formula, space group, case, method, result
ReTiSr2O6, "Fm-3m, cubic", -, MACE-MPA-0 (machine-learned potential), volume 12.6 Å³/atom
Ge2Si3, "R3m, rhombohedral", "+3% biaxial strain in (0001), no Poisson relaxation", PBEsol, harmonic average of the effective mass of holes over crystal directions 0.141 mₑ; E_strain 23.45 meV atom⁻¹; average in-plane stress (tensile positive) 5.616 GPa